rhombohedral CaZrO3 (calcium zirconate) (R-3c); MACE-MPA-0 (machine-learned potential) (remark: without LO-TO splitting); highest Γ-point phonon frequency: 741 cm⁻¹
TiIr2 (Pnma); hybrid DFT (HSE06) (remark: without LO-TO splitting); highest Γ-point phonon frequency: 285 cm⁻¹